Computed values

Task: estimate the r2SCAN+rVV10 result for hexagonal C(0001) grown on PrSF(001) (remark: this method failed a lab check: work of separation).
Answer: ideal work of separation 0.299 J m-2

Task: estimate the r2SCAN+rVV10 result for t-ZrO₂(101) grown on Mg₃Nb₆O₁₁(10-10).
Answer: ideal work of separation 2.30 J m-2, shortest film–substrate distance 1.97 Å and interfacial dipole energy 0.0883 eV

Task: estimate the r2SCAN+rVV10 result for P6/mmm LaCu2(10-10) on I-4 BPO4(100) (remark: this method failed a lab check: work of separation).
Answer: ideal work of separation 1.02 J m-2

Task: estimate the r2SCAN+rVV10 result for I4/mcm Co2B(110) on I4/mcm Ni2B(110), fit 3.
Answer: ideal work of separation 6.32 J m-2, shortest film–substrate distance 2.12 Å and contact potential difference V_CPD 0.0798 eV